{"compound": "LiTiPtGa", "space_group": "F-43m", "method": "r2SCAN meta-GGA", "formation energy per atom [eV atom⁻¹]": -0.89}
{"compound": "Sc2Mn3Fe", "space_group": "P6_3/mmc", "method": "SOGGA", "net magnetic moment μ [Bohr magnetons per atom]": 0.24}
{"compound": "W4Ni3", "space_group": "P6/mmm", "method": "DFT-LDA", "DOS within ~0.2 eV of E_F [states/eV per atom]": 1.073}
{"compound": "RhNiAgIn3", "space_group": "Amm2", "system": "+2% biaxial strain parallel to (001)", "method": "GGA-PBEsol", "remark": "doubtful", "elastic strain energy [meV per atom]": 7.480}
{"compound": "CaPbAl2O5", "space_group": "Cm", "method": "sX-LDA", "calculated E_g [eV]": 2.91}
{"compound": "CsBiS2", "space_group": "R3m", "system": "with the lattice vectors of RbBiS2", "method": "GGA-PBEsol", "C13 [GPa]": 40.43, "C33 [GPa]": 91.06, "C44 [GPa]": 30.74, "Voigt-Reuss-Hill Poisson ratio ν_VRH": 0.307, "polycrystalline longitudinal sound velocity [km s⁻¹]": 3.743, "shear sound speed (polycrystalline) [km s⁻¹]": 1.977}
{"compound": "cubic antiperovskite Ca3GeO", "space_group": "Pm-3m", "system": "+1% biaxial strain in the (001) plane", "method": "GGA-PBEsol", "optical reflectance for 589 nm light [%]": 38.19, "index of refraction n for 589 nm light": 3.308, "k at 589 nm": 1.688, "index of refraction n for 193 nm light": 1.125, "k at 193 nm": 1.639}
{"compound": "LaYO3", "space_group": "Imma", "system": "+2% biaxial strain parallel to (100)", "method": "PET-OMat-S (machine-learned potential)", "volume [Å3/atom]": 16.1}
{"compound": "Fe2CoMn3", "space_group": "P2/m", "method": "optB86b-vdW", "net magnetic moment μ [Bohr magnetons per atom]": 0.00}
{"compound": "TaWRh4Ni2", "space_group": "C2", "method": "GGA-PBEsol", "DOS within ~0.4 eV of E_F [states/eV per atom]": 0.640, "total energy with respect to the Amm2-ordered phase [meV per atom]": 1.488}
{"compound": "YFe2N6", "space_group": "P6/mmm", "method": "GGA-PBEsol", "calculated density [g/cm³]": 5.595, "average nearest-neighbor distance [Å]": 1.574, "a-axis lattice constant [Å]": 5.158, "cell parameter along the c axis [Å]": 3.667, "avg. NN distance at the N site (2 neighbors) [Å]": 1.595}
{"compound": "CaIn5O8", "space_group": "F-43m", "method": "GGA-PBEsol", "DOS within ~0.4 eV of E_F [states/eV per atom]": 0.086}